With ωB97X-D3(BJ), we obtain for an intermediate of the gas-phase ligand exchange Ir(hfac)(CO)2 + Si2H6 → IrH(CO)2 + CF3C(O)CHC(CF3)OSiH2SiH3 (singlet, whose only reacting bonds are the old Ir-O and the new Ir-H; hfac: hexafluoroacetylacetonate) an Ir-O bond length (bond that breaks during the reaction) of 2.08 Å, a Mayer bond index of the Ir-O bond that the reaction cleaves of 0.63, a Si-H bond length (bond that breaks during the reaction) of 2.68 Å, a Mayer bond index of the Si-H bond that the reaction cleaves of 0.07, a r(Ir–H) for the bond made in the reaction of 1.61 Å and a Mayer bond order for the iridium–hydrogen bond established in the course of the reaction of 0.83.

With ωB97X-D3(BJ), we obtain for the gas-phase protolysis Ir(acac)(CO)2 + (CH3)3CNH2 → Ir((CH3)3CNH)(CO)2 + Hacac (Hacac: acetylacetone (enol), acac: acetylacetonate) a length of the reacting Ir–O bond in the first reactant of 2.04 Å, a MBO of the reacting Ir–O bond in reactant 1 of 0.94, a Hirshfeld charge of Ir in the first reactant of 0.09 e, a reacting H-N bond distance in reactant 2 of 1.02 Å and a Mayer bond index for the H-N bond that reacts in the second reactant of 0.99.